Calculated properties

## triclinic HfZrO4 (hafnium zirconate) (P-1, triclinic), interstitial fluorine atom, ordered phase of the alloy
DD-RSH-CAM results
F–Zr nearest-neighbour bond length for charge -1: 2.16 Å